## PtAl in P213, Pt vacancy
r2SCAN + transition-state theory with r2SCAN vibrations results
remark: this method missed its lab check on diffusion in compounds
log10(D_defect / cm² s⁻¹) at 300 °C: -21.9

## gas-phase dissociative ionization e⁻ + InMe3(NH3) → InMe3 + NH3⁺ + 2 e⁻
CCSD(T)//ωB97X-D3(BJ) results
remark: not checked against measurements
0 K thermochemical limit for the reaction: 10.78 eV